Within LDA, Au substituting for B (Au_B) (site 1 of 2) in BN [P-6m2] (12.5% Au doping) (remark: doubtful) is found to have a net spin moment of the cell of 0.389 μB and a largest spin moment on one atom of 0.094 μB.

A neutral Cl vacancy defect (Vac_Cl) in rock-salt NaCl (32 atoms/cell) was studied in PBEsol, where its net spin moment of the cell equals 1 μB and its largest spin moment on one atom equals 0.012 μB.

Re substituting for Zn (Re_Zn) in chalcopyrite-type ZnSnP₂ (1 in every 8 substituted) was studied in r2SCAN (remark: doubtful: the moment doesn't fit the electron count, so bands are partly filled on this k-mesh), where its net spin moment of the cell equals 0.852 μB and its largest spin moment on one atom equals 0.201 μB.

Within mTASK, Pt substituting for Li (Pt_Li) in Cs₂LiPO₄ [Cmc2₁] (1 in every 4 substituted) is found to have a net spin moment of the cell of 1 μB and a largest spin moment on one atom of 0.753 μB.

Within r2SCAN, Br substituting for Se (Br_Se) (3-fold site) in AgSe₃I [Pmna] (1 in every 24 substituted) is found to have a net spin moment of the cell of 1 μB and a largest spin moment on one atom of 0.375 μB.

Within r²SCAN+rVV10, Sc substituting for Ca (Sc_Ca) (8-fold site) in Ca₄NiO₆ [R-3c] (6.25% Sc doping) is found to have a net spin moment of the cell of 1 μB and a largest spin moment on one atom of 0.489 μB.

Ge substituting for Bi (Ge_Bi) (14-fold site) in Sr₈Bi₄OF₂ [I4/mmm] (1 in every 8 substituted) was studied in PBEsol (remark: doubtful), where its net spin moment of the cell equals 0.300 μB and its largest spin moment on one atom equals 0.097 μB.

Within PBEsol, Cl substituting for Se (Cl_Se) (site 2 of 4) in KAsSe₂ [Cc] (1 in every 16 substituted) is found to have a net spin moment of the cell of 1.001 μB and a largest spin moment on one atom of 0.201 μB.

Rh substituting for Al (Rh_Al) in chalcopyrite AgAlS₂ (1 in every 8 substituted) was studied in OFR2, where its net spin moment of the cell equals 2 μB and its largest spin moment on one atom equals 1.079 μB.

Within PBEsol, Pb substituting for Na (Pb_Na) (site 1 of 2) in weberite-type Na₂NiGaF₇ (1 in every 8 substituted) (remark: not the ground state) is found to have a net spin moment of the cell of 7 μB and a largest spin moment on one atom of 1.519 μB.

Within PBEsol, Cd substituting for Au in Ba3Au2Zn2As4 [P-3m1] (1 in 6) (remark: doubtful: the moment doesn't fit the electron count, so bands are partly filled on this k-mesh) is found to have a net spin moment of the cell of 0.556 μB and a largest spin moment on one atom of 0.014 μB.

Within PBEsol, a neutral Al vacancy defect (Vac_Al) (site 2 of 3) in In₄Al₃P₇ [R3m] (42 atoms/cell) (remark: doubtful: the moment doesn't fit the electron count, so bands are partly filled on this k-mesh) is found to have a net spin moment of the cell of 0.874 μB and a largest spin moment on one atom of 0.053 μB.

Within HSE06, a neutral In vacancy defect (Vac_In) (site 2 of 3) in In₃GaP₄ [I2₁2₁2₁] (32 atoms/cell) (remark: doubtful) is found to have a net spin moment of the cell of 0.235 μB and a largest spin moment on one atom of 0.046 μB.

Within r2SCAN, Sn substituting for Nb (Sn_Nb) in Nb₂O₅ [P-1] (1 in every 8 substituted) is found to have a net spin moment of the cell of 1 μB and a largest spin moment on one atom of 0.782 μB.

Within LDA, neutral interstitial Mn (Mnᵢ) in stannite CuMn₂InSe₄ (32 atoms/cell) is found to have a net spin moment of the cell of 5 μB and a largest spin moment on one atom of 4.522 μB.

Ba substituting for Sr (Ba_Sr) in Sr₂TiRuO₆ [Fm-3m] (1 in every 8 substituted) was studied in HISS, where its net spin moment of the cell equals 8 μB and its largest spin moment on one atom equals 1.358 μB.